Calculated properties

Task: estimate the r²SCAN+U result for UTa2O7 [Imma].
Answer: magnetic moment per atom 0.00 μB/atom

Task: estimate the r²SCAN result for MoSi2-type Zr2Cu.
Answer: magnetic moment per atom 0.00 μB/atom

Task: estimate the r²SCAN result for Pt3In7 [Im-3m].
Answer: magnetic moment per atom 0.00 μB/atom

Task: estimate the r²SCAN result for Fe3GaSi2 [P6/mmm].
Answer: magnetic moment per atom 0.00 μB/atom

Q: What does r²SCANh give for the yttrium copper gallium oxide YCu8Ga7O16 [#12]?
A: The magnetic moment per atom is 0.00 μB/atom.

Q: What does r²SCANh give for the zinc hafnium titanium nitride Zn8HfTi7N16 [#1]?
A: The magnetic moment per atom is 0.00 μB/atom.

Q: What does r²SCAN give for Ca4Bi2O9 [P-3c1]?
A: The magnetic moment per atom is 0.00 μB/atom.

Q: What does r²SCAN give for Er2FeSi2 [C2/m] (remark: 4f moments left out)?
A: The magnetic moment per atom is 0.00 μB/atom.

Task: estimate the r²SCANh result for Bi8Ga16SeS31 [P1].
Answer: magnetic moment per atom 0.00 μB/atom

Task: estimate the r²SCAN result for CaCu3Mn2Ru2O12 [#12] (remark: the magnetic order is undecided).
Answer: magnetic moment per atom 0.15 μB/atom

Task: estimate the r²SCAN+rVV10 result for the Fe-Co compound FeCo5 [#164].
Answer: magnetic moment per atom 2.06 μB/atom

Task: estimate the r²SCAN result for the Mn-Fe compound Mn6Fe7 [#166].
Answer: magnetic moment per atom 0.00 μB/atom

Q: What does r²SCAN give for the Sr-Pd-Bi compound Sr2Pd2Bi [#71]?
A: The magnetic moment per atom is 0.00 μB/atom.

Task: estimate the r²SCAN result for PKU-5 (Al4B6O15).
Answer: magnetic moment per atom 0.00 μB/atom

Q: What does r²SCAN give for Mg2ZnN2 [I4/mmm]?
A: The magnetic moment per atom is 0.00 μB/atom.

Q: What does r²SCAN give for the dysprosium scandium telluride Dy3Sc2Te7 [#12] (remark: 4f moments left out)?
A: The magnetic moment per atom is 0.00 μB/atom.

Task: estimate the r²SCAN+rVV10 result for the mercury cadmium selenide Hg3CdSe4 [#121].
Answer: magnetic moment per atom 0.00 μB/atom

Q: What does GGA-PBEsol give for the thorium rhodium boride ThRh4B4 [#137]?
A: The magnetic moment per atom is 0.00 μB/atom.

Q: What does r²SCANh give for Rb4BiAsI10O30 [#5]?
A: The magnetic moment per atom is 0.00 μB/atom.

Task: estimate the r²SCAN result for the rubidium dysprosium magnesium selenide RbDyMgSe3 [#63] (remark: 4f moments left out).
Answer: magnetic moment per atom 0.00 μB/atom

Q: What does PBE0 give for the barium hafnium molybdenum oxide Ba16Hf7MoO32 [#123] (remark: the magnetic order is undecided)?
A: The magnetic moment per atom is 0.04 μB/atom.

Task: estimate the r²SCAN result for Heusler ScPd2Pb.
Answer: magnetic moment per atom 0.00 μB/atom

Q: What does r²SCAN give for Mg5Ta3N8 [R-3m]?
A: The magnetic moment per atom is 0.00 μB/atom.

Task: estimate the r²SCAN result for the magnesium platinum aluminum germanide Mg3PtAl3Ge2 [#189].
Answer: magnetic moment per atom 0.00 μB/atom

Q: What does r²SCAN+rVV10 give for cubic BaCeO3?
A: The magnetic moment per atom is 0.00 μB/atom.

Q: What does rev-vdW-DF2 give for the silver copper selenide AgCuSe4 [#11]?
A: The magnetic moment per atom is 0.00 μB/atom.

Task: estimate the r²SCAN result for the Co-Al compound Co7Al3 [#12].
Answer: magnetic moment per atom 1.06 μB/atom

Task: estimate the HSE result for La8Ti8NbSb7O48 [#149].
Answer: magnetic moment per atom 0.00 μB/atom

Task: estimate the r²SCAN+U result for the potassium iron molybdenum oxide KFeMo2O8 [#164].
Answer: magnetic moment per atom 0.00 μB/atom

Q: What does r²SCAN give for Gd2Zn [I4/mmm]?
A: The magnetic moment per atom is 5.32 μB/atom.

Task: estimate the r²SCAN result for the titanium arsenide TiAs [#225].
Answer: magnetic moment per atom 0.00 μB/atom

Q: What does r²SCAN give for the yttrium cobalt germanide Y2CoGe6 [#225]?
A: The magnetic moment per atom is 0.00 μB/atom.